Computed values

* Tl2ZrSe3 in P21/m: r2SCAN+rVV10 density ρ 7.30 g/cm³, formation energy ΔE<sub>cp</sub> relative to the most competing phases -17 meV per atom, cohesive energy 4.18 eV per atom